Calculated properties

Compound, System, Functional, Remark, Electric quadrupole interaction constant C_Q(⁶⁷Zn) [MHz], η (EFG)
amorphous InGaZnO4, "Zn atom (bonded to 4 O and 1 H; to 5 O without the defect; 1.70 Å from the defect) at interstitial H (charge -1; as H on metal; nearest metals Ga at 1.7 Å, Zn at 1.7 Å, Zn at 2.8 Å, Ga at 3.1 Å and Zn at 3.2 Å)", r²SCAN, such values missed their lab check; a learned potential made the glass; usually not the lowest form at this charge, -20.4, 0.36